{"compound": "strontium cobalt gallium oxide (Sr2CoGaO5)", "space_group": "Cc, monoclinic", "method": "r2SCAN+U", "maximum atomic magnetic moment μ_max [Bohr magnetons]": 2.84, "magnetic polarization J [T]": 0.00}
{"compound": "BeMnO2", "space_group": "P3121", "method": "r2SCAN+U", "maximum atomic magnetic moment μ_max [Bohr magnetons]": 4.17, "magnetic polarization J [T]": 0.00, "magnetic energy difference ΔE = E_other − E_FM (lowest-energy other order) [meV per magnetic atom]": -37}
{"compound": "rhodium zinc arsenide (RhZn3As3)", "space_group": "P21/m, monoclinic", "method": "r2SCAN+rVV10", "remark": "the magnetic order is undecided", "maximum atomic magnetic moment μ_max [Bohr magnetons]": 0.40, "magnetic polarization J [T]": 0.00, "magnitude of the spin polarization at the Fermi level [%]": 0.00, "magnetic energy difference ΔE = E_other − E_FM (lowest-energy other order) [meV per magnetic atom]": 0.0}
{"compound": "Sc2CrMoN5", "space_group": "P63/mmc", "method": "r²SCAN", "maximum atomic magnetic moment μ_max [Bohr magnetons]": 1.13, "magnetic polarization J [T]": 0.08, "magnitude of the spin polarization at the Fermi level [%]": 75, "magnetic energy difference ΔE = E_other − E_FM (lowest-energy other order) [meV per magnetic atom]": 4}
{"compound": "strontium cadmium iron oxide (Sr3CdFe4O12)", "space_group": "I4/mmm, tetragonal", "method": "r²SCAN", "remark": "the magnetic order is undecided", "maximum atomic magnetic moment μ_max [Bohr magnetons]": 3.15, "magnetic polarization J [T]": 0.00, "magnitude of the spin polarization at the Fermi level [%]": 0.00, "magnetic energy difference ΔE = E_other − E_FM (lowest-energy other order) [meV per magnetic atom]": -1.9}
{"compound": "cobalt palladium sulfide (Co2Pd14S7)", "space_group": "Fmm2, orthorhombic", "method": "r²SCAN", "maximum atomic magnetic moment μ_max [Bohr magnetons]": 1.99, "magnetic polarization J [T]": 0.00, "magnitude of the spin polarization at the Fermi level [%]": 0.00, "magnetic energy difference ΔE = E_other − E_FM (lowest-energy other order) [meV per magnetic atom]": -7}
{"compound": "barium magnesium cobalt nitride (BaMgCo2N2)", "space_group": "P42/mcm, tetragonal", "method": "r²SCAN", "maximum atomic magnetic moment μ_max [Bohr magnetons]": 1.52, "magnetic polarization J [T]": 0.00, "magnetic energy difference ΔE = E_other − E_FM (lowest-energy other order) [meV per magnetic atom]": -295.3}
{"compound": "barium cobalt ruthenium oxide (BaCo2RuO5)", "space_group": "P1, triclinic", "method": "r2SCAN+U", "remark": "the magnetic order is undecided", "maximum atomic magnetic moment μ_max [Bohr magnetons]": 2.43, "magnetic polarization J [T]": 0.00, "magnitude of the spin polarization at the Fermi level [%]": 100}